Computed values

At the ωB97M-V/C-PCM//B3LYP-D4 level, the aqueous cleavage of the Si-Cl bond of Si(OSiH3)(OH)2-Cl (a cluster model of SiO2 with leftover Cl) by F⁻ (3 extra explicit H2O, [etchant] = 1 M, associative pathway) (remark: this method missed its lab check) shows a free energy of the pre-reaction complex with respect to the isolated reactants at 25 °C of -0.7 kJ mol⁻¹, a G_rel of the 1st TS (forming Si–F bond, 25 °C, zero at separated reactants) of 16.3 kJ mol⁻¹, a Gibbs free energy of the intermediate (adduct) relative to the separated reactants at 25 °C of -19.1 kJ mol⁻¹, a G_rel(TS2) at 25 °C (Si–Cl bond rupture, isolated reactants = 0) of -21.7 kJ mol⁻¹ and a relative free energy of the product complex (PC) at 25 °C, with the sum of the isolated reactants set to zero of -81.9 kJ mol⁻¹.
According to LC-ωPBE-D3(BJ)/SMD//B3LYP-D4, the aqueous cleavage of the Si-O bond of Si(NH2)2(OH)-OSiH3 (a cluster model of silicon oxynitride) by water (helped by H3PO4) (3 further explicit waters, etchant at 1 mol/L, associative path) (remark: this method missed its lab check) has a free energy of the pre-reaction complex with respect to the isolated reactants at 25 °C of -6.2 kJ mol⁻¹, a ΔG for forming the first intermediate, an adduct, from the separate reactants at 25 °C of -38.0 kJ mol⁻¹, a Gibbs free energy of the second transition state (H transfer) relative to the separated reactants at 25 °C of -21.4 kJ mol⁻¹, a Gibbs energy ΔG of the 2nd intermediate (addition complex) relative to the infinitely separated reactants at 25 °C of -67.6 kJ mol⁻¹, a Gibbs energy ΔG of transition state 3 (silicon–oxygen bond formation) at 25 °C with respect to the reactants at infinite separation of -32.4 kJ mol⁻¹ and a Gibbs free energy of the third intermediate (adduct) relative to the separated reactants at 25 °C of -60.8 kJ mol⁻¹.
According to ωB97M-V/SMD//B3LYP-D4, aqueous Sc-O scission with HF as the etching species (Sc(OH)F(H₂O)-OSc(OH)₂(H₂O) cluster for Sc₂O₃) (3 additional explicit waters, etchant concentration 1 mol/L, via initial coordination of the entering group to the metal) (remark: this method missed its lab check; includes the metal's uptake of water; the metal may hold too few waters; forms with a further bridge, which can be much lower, were left out) has a free energy of the pre-reaction complex with respect to the isolated reactants at 25 °C of -76.9 kJ mol⁻¹, a G_rel of the 1st TS (forming Sc–F bond, 25 °C, zero at separated reactants) of -40.4 kJ mol⁻¹, a Gibbs free energy of the intermediate (bond intact, new non-water ligand on the metal) relative to the separated reactants at 25 °C of -104.4 kJ mol⁻¹, a G_rel(TS2) at 25 °C (Sc–O bond rupture, isolated reactants = 0) of -60.9 kJ mol⁻¹ and a relative free energy of the product complex (PC) at 25 °C, with the sum of the isolated reactants set to zero of -91.4 kJ mol⁻¹.
According to r2SCAN-D4/SMD//B3LYP-D4, the attack of aqueous HF₂⁻ on SiGe beneath its native oxide (modeled by the Si(OSiH₃)₃-GeH₃ cluster) with rupture of the Si–Ge bond (3 extra explicit H2O, [etchant] = 1 M, associative pathway) (remark: this method missed its lab check) has a free energy of the pre-reaction complex with respect to the isolated reactants at 25 °C of 33.9 kJ mol⁻¹, a G_rel of the 1st TS (forming Si–F bond, 25 °C, zero at separated reactants) of 41.2 kJ mol⁻¹, a ΔG for forming the first intermediate, an adduct, from the separate reactants at 25 °C of 29.9 kJ mol⁻¹, a G_rel(TS2) at 25 °C (Si–Ge bond rupture, isolated reactants = 0) of 55.5 kJ mol⁻¹, a ΔG(separated reactants → Int2) at 25 °C, with the bond cleaved and a new substituent on the central atom of 21.3 kJ mol⁻¹ and a G(TS3, 2 H transfers) − ΣG(isolated reactants) at 25 °C of 20.0 kJ mol⁻¹.
At the ωB97M-V/C-PCM//B3LYP-D4 level, the aqueous cleavage of the Ga-As bond of Ga(OH)2(H2O)-AsH2 (a cluster model of GaAs) by H3PO4 (no further explicit waters, etchant at 1 mol/L, a path on which the metal first binds the new group) (remark: this method missed its lab check; includes the metal's uptake of water; the metal may hold too few waters) shows a free energy of the pre-reaction complex with respect to the isolated reactants at 25 °C of -26.4 kJ mol⁻¹, a G_rel of the 1st TS (forming Ga–O bond, 25 °C, zero at separated reactants) of 5.7 kJ mol⁻¹, a G_rel of the 1st intermediate (intact bond, new metal-bound group other than H2O, T = 25 °C, referenced to separated reactants) of -53.8 kJ mol⁻¹, a Gibbs free energy of TS2 (3 H transfers) relative to the separated reactants at 25 °C of 31.8 kJ mol⁻¹, a ΔG of the second intermediate vs. separated reactants (bond intact, new ligand other than H2O on the metal, 25 °C) of 2.3 kJ mol⁻¹ and a relative free energy of the product complex (PC) at 25 °C, with the sum of the isolated reactants set to zero of -13.2 kJ mol⁻¹.
According to ωB97M-V/C-PCM//B3LYP-D4, the aqueous cleavage of the In-N bond of [In(OH)3-NH2]⁻ (a cluster model of InN in an alkali) by H2O2 (keeping its O-O bond) (3 additional explicit waters, etchant concentration 1 mol/L, via initial coordination of the entering group to the metal) (remark: this method missed its lab check; includes the metal's uptake of water; the metal may hold too few waters) has a free energy of the pre-reaction complex with respect to the isolated reactants at 25 °C of -67.1 kJ mol⁻¹, a G_rel of the 1st TS (In–O formation with 2-fold H transfer, 25 °C, separated reactants as reference) of -47.0 kJ mol⁻¹, a Gibbs free energy of the intermediate (bond intact, new non-water ligand on the metal) relative to the separated reactants at 25 °C of -64.8 kJ mol⁻¹, a G_rel(TS2) at 25 °C (In–N bond rupture, isolated reactants = 0) of -32.1 kJ mol⁻¹ and a relative free energy of the product complex (PC) at 25 °C, with the sum of the isolated reactants set to zero of -41.0 kJ mol⁻¹.
According to LC-ωPBE-D3(BJ)/SMD//B3LYP-D4, the attack of aqueous H₃PO₄ that severs the Zn–O bond of Zn(OH)(H₂O)₂–OIn(OH)₂(H₂O) (a molecular model of indium, gallium, zinc or tin oxides such as IGZO or ITO) (3 additional explicit waters, etchant concentration 1 mol/L, via initial coordination of the entering group to the metal) (remark: this method missed its lab check; includes the metal's uptake of water; the metal may hold too few waters; forms with a further bridge, which can be much lower, were left out) has a free energy of the pre-reaction complex with respect to the isolated reactants at 25 °C of -50.0 kJ mol⁻¹, a G_rel of the 1st TS (forming Zn–O bond, 25 °C, zero at separated reactants) of -37.6 kJ mol⁻¹, a Gibbs free energy of the intermediate (bond intact, new non-water ligand on the metal) relative to the separated reactants at 25 °C of -74.9 kJ mol⁻¹, a G_rel(TS2) at 25 °C (Zn–O bond rupture, isolated reactants = 0) of -47.2 kJ mol⁻¹ and a relative free energy of the product complex (PC) at 25 °C, with the sum of the isolated reactants set to zero of -59.2 kJ mol⁻¹.
According to PBE0-D3(BJ)/SMD//B3LYP-D4, the oxidation of the Si-Si bond in the silicon cluster model Si(OH)₃-SiH₃ by Cl₂ in aqueous solution (3 additional explicit water molecules, 1 M etchant, single-step oxidation) (remark: this method missed its lab check) has a free energy of the pre-reaction complex with respect to the isolated reactants at 25 °C of 17.4 kJ mol⁻¹, a Gibbs energy of the transition state relative to the separated reactants (2 Si-Cl bonds form, Si-Si breaks and Cl-Cl breaks, 25 °C) of 59.5 kJ/mol and a relative free energy of the product complex (PC) at 25 °C, with the sum of the isolated reactants set to zero of -393.2 kJ mol⁻¹.
At the PBE0-D3(BJ)/SMD//B3LYP-D4 level, the aqueous oxidation of the Si-Si bond of SiF3-SiH3 (a cluster model of silicon) by peracetic acid (3 further explicit waters, etchant at 1 mol/L, multistep oxidation) (remark: this method missed its lab check) shows a free energy of the pre-reaction complex with respect to the isolated reactants at 25 °C of 30.8 kJ mol⁻¹, a ΔG_TS1 referenced to the separate reactants (Si–O bond making and H transfer, T = 25 °C) of 37.2 kJ mol⁻¹, a Gibbs free energy of the intermediate (adduct) relative to the separated reactants at 25 °C of 26.4 kJ mol⁻¹, a G(TS2) − G(separated reactants) for Si–O bond making, Si–Si and O–O bond breaking and H transfer at 25 °C of 39.0 kJ mol⁻¹ and a relative free energy of the product complex (PC) at 25 °C, with the sum of the isolated reactants set to zero of -496.4 kJ mol⁻¹.
According to ωB97M-V/SMD//B3LYP-D4, P–O bond cleavage in PO(OH)₂-OPO(OH)₂ (a cluster model of phosphosilicate glass) by HF in aqueous solution (3 extra explicit H2O, [etchant] = 1 M, associative pathway) (remark: this method missed its lab check) has a free energy of the pre-reaction complex with respect to the isolated reactants at 25 °C of -19.3 kJ mol⁻¹, a ΔG_TS1 referenced to the separate reactants (P–F bond making and H transfer, T = 25 °C) of 60.4 kJ mol⁻¹, a ΔG for forming the first intermediate, an adduct, from the separate reactants at 25 °C of 34.6 kJ mol⁻¹, a Gibbs energy ΔG of the 2nd intermediate (addition complex) relative to the infinitely separated reactants at 25 °C of 10.3 kJ mol⁻¹, a ΔG‡ for P-O cleavage with H transfer via TS3 measured from the separated reactants at 25 °C of 14.2 kJ mol⁻¹ and a relative free energy of the product complex (PC) at 25 °C, with the sum of the isolated reactants set to zero of -46.9 kJ mol⁻¹.
At the r2SCAN-D4/SMD//B3LYP-D4 level, the aqueous cleavage of the Si-Si bond of SiH(OSiH3)2-SiH3 (a cluster model of silicon's native oxide) by water (3 additional explicit water molecules, pure water, associative mechanism) (remark: this method missed its lab check) shows a free energy of the pre-reaction complex with respect to the isolated reactants at 25 °C of 25.7 kJ mol⁻¹, a G_rel of the 1st TS (Si–O formation with 2-fold H transfer, 25 °C, separated reactants as reference) of 69.6 kJ mol⁻¹, a ΔG for forming the first intermediate, an adduct, from the separate reactants at 25 °C of 64.5 kJ mol⁻¹, a relative Gibbs energy of TS2 (Si-Si cleavage, 25 °C, separated reactants = 0) of 92.9 kJ mol⁻¹, a ΔG(separated reactants → Int2) at 25 °C, with the bond cleaved and a new substituent on the central atom of 57.1 kJ mol⁻¹ and a relative free energy of the product complex (PC) at 25 °C, with the sum of the isolated reactants set to zero of -101.6 kJ mol⁻¹.
At the PBE0-D3(BJ)/SMD//B3LYP-D4 level, H₃PO₄-promoted Si–N hydrolysis of the silicon nitride model cluster Si(NH₂)(OH)₂-N(SiH₃)₂ in water (3 extra explicit H2O, [etchant] = 1 M, associative pathway) (remark: this method missed its lab check) shows a free energy of the pre-reaction complex with respect to the isolated reactants at 25 °C of -17.0 kJ mol⁻¹, a G_rel of the 1st TS (forming Si–O bond, 25 °C, zero at separated reactants) of 17.0 kJ mol⁻¹, a ΔG for forming the first intermediate, an adduct, from the separate reactants at 25 °C of 1.9 kJ mol⁻¹, a Gibbs energy ΔG of the 2nd intermediate (addition complex) relative to the infinitely separated reactants at 25 °C of 0.6 kJ mol⁻¹, a G(TS3, H transfer) − G(isolated reactants) at 25 °C of 2.2 kJ mol⁻¹ and a Gibbs free energy of the third intermediate (adduct) relative to the separated reactants at 25 °C of -8.5 kJ mol⁻¹.
According to r2SCAN-D4/SMD//B3LYP-D4, the aqueous cleavage of the Hf-O bond of Hf(OH)3-OY(OH)2(H2O) (a cluster model of doped or mixed HfO2) by F⁻ (3 additional explicit waters, etchant concentration 1 mol/L, via initial coordination of the entering group to the metal) (remark: this method missed its lab check; includes the metal's uptake of water; the metal may hold too few waters; forms with a further bridge, which can be much lower, were left out) has a free energy of the pre-reaction complex with respect to the isolated reactants at 25 °C of -61.3 kJ mol⁻¹, a G_rel of the 1st TS (forming Hf–F bond, 25 °C, zero at separated reactants) of -37.9 kJ mol⁻¹, a Gibbs free energy of the intermediate (bond intact, new non-water ligand on the metal) relative to the separated reactants at 25 °C of -104.0 kJ mol⁻¹, a G_rel(TS2) at 25 °C (Hf–O bond rupture, isolated reactants = 0) of -52.4 kJ mol⁻¹ and a relative free energy of the product complex (PC) at 25 °C, with the sum of the isolated reactants set to zero of -62.9 kJ mol⁻¹.
At the DLPNO-CCSD(T)/CBS//B3LYP-D4 plus ωB97M-V/SMD solvation level, the aqueous-phase hydrolysis of the Si-O linkage by H₃O⁺ in the Si(OH)₃-OSiH₃ cluster representing SiO₂ (1 further explicit water, etchant at 1 mol/L, associative path) (remark: this method missed its lab check; with so few waters the separated reactants lie too high, so the etchant seems too reactive) shows a free energy of the pre-reaction complex with respect to the isolated reactants at 25 °C of 22.9 kJ mol⁻¹, a Gibbs free energy of the intermediate (adduct) relative to the separated reactants at 25 °C of 77.0 kJ mol⁻¹ and a relative free energy of the product complex (PC) at 25 °C, with the sum of the isolated reactants set to zero of 48.1 kJ mol⁻¹.
According to PBE0-D3(BJ)/SMD//B3LYP-D4, the aqueous cleavage of the Ti-N bond of Ti(OOH)(OH)2-NHTi(OH)3 (a cluster model of titanium nitride in peroxide) by H3PO4 (3 additional explicit waters, etchant concentration 1 mol/L, via initial coordination of the entering group to the metal) (remark: this method missed its lab check; includes the metal's uptake of water; the metal may hold too few waters; forms with a further bridge, which can be much lower, were left out) has a free energy of the pre-reaction complex with respect to the isolated reactants at 25 °C of -16.5 kJ mol⁻¹, a G_rel of the 1st TS (forming Ti–O bond, 25 °C, zero at separated reactants) of 25.4 kJ mol⁻¹, a G_rel of the 1st intermediate (intact bond, new metal-bound group other than H2O, T = 25 °C, referenced to separated reactants) of 10.4 kJ mol⁻¹, a ΔG of the second intermediate vs. separated reactants (bond intact, new ligand other than H2O on the metal, 25 °C) of -41.6 kJ mol⁻¹, a ΔG‡ for Ti-N bond cleavage via TS3 measured from the separated reactants at 25 °C of -9.1 kJ mol⁻¹ and a relative free energy of the product complex (PC) at 25 °C, with the sum of the isolated reactants set to zero of -93.2 kJ mol⁻¹.
At the ωB97M-V/C-PCM//B3LYP-D4 level, the aqueous cleavage of the Si-O bond of SiF3-OSi(CH3)3 (a cluster model of a silylated oxide or low-k film) by HF with H3O⁺ (3 further explicit waters, etchant at 1 mol/L, its parts already together, associative path) (remark: this method missed its lab check) shows a free energy of the pre-reaction complex with respect to the isolated reactants at 25 °C of 48.7 kJ mol⁻¹, a ΔG_TS1 referenced to the separate reactants (Si–F bond making and H transfer, T = 25 °C) of 80.7 kJ mol⁻¹, a ΔG for forming the first intermediate, an adduct, from the separate reactants at 25 °C of 59.3 kJ mol⁻¹, a Gibbs free energy of the second transition state (H transfer) relative to the separated reactants at 25 °C of 50.6 kJ mol⁻¹, a Gibbs energy ΔG of the 2nd intermediate (addition complex) relative to the infinitely separated reactants at 25 °C of 35.6 kJ mol⁻¹ and a Gibbs energy ΔG of transition state 3 (silicon–oxygen bond formation) at 25 °C with respect to the reactants at infinite separation of 47.7 kJ mol⁻¹.